Simulation summary

TlPbBr₃ (Pm3̄m, cubic) was studied in DFT-PBEsol, where its harmonic mean of the directional hole effective masses equals 0.114 mₑ and its ΔE relative to Pnma equals 137.2 meV atom⁻¹.
CaGaAsO (P6₃mc, hexagonal) was studied in r²SCAN+D4, where its theoretical band gap Eg equals 2.10 eV.
RhNiCu₃Al₅ (P4mm, tetragonal) (+1% biaxial strain in the (100) plane) was studied in DFT-r2SCAN, where its DOS within ~0.2 eV of EF equals 0.297 states/eV per atom and its mean biaxial stress (tension positive) equals 1.253 GPa.
CaCoGe (Pnma, orthorhombic) (at 6 GPa) was studied in DFT-PBEsol, where its DOS within ~0.4 eV of EF equals 0.704 states/eV per atom, its isotropic shear modulus μ (Hill approximation) equals 55.83 GPa, its VRH Young's modulus equals 144.6 GPa, its enthalpy relative to the P4/nmm phase equals 34.45 meV atom⁻¹, its Voigt-Reuss-Hill Poisson ratio ν_VRH equals 0.295 and its isotropic aggregate VP equals 5.672 km/s.
CrBi₄Te₇ (C2/m, monoclinic) (+0.8% biaxial strain in the (010) plane) was studied in DFT-PBEsol, where its DOS within ~0.4 eV of EF equals 0.279 states/eV per atom, its spin polarization ratio near the Fermi energy equals 48.82 %, its max. atomic spin moment ms equals 3.524 μ_B, its strain-induced change in total energy equals 0.724 meV atom⁻¹ and its mean biaxial stress (tension positive) equals 0.470 GPa.
HfZr3NbN5 (Imm2) was studied in MS2, where its DOS within ~0.2 eV of EF equals 0.357 states/eV per atom.
Ru₂Co₂Ni₃ (Cmmm, orthorhombic) was studied in DFT-r2SCAN, where its formation energy from the elements equals 0.16 eV per atom.
Ba₂SnTiO₆ (Fm3̄m, cubic) was studied in QSGW, where its theoretical smallest direct gap equals 5.849 eV.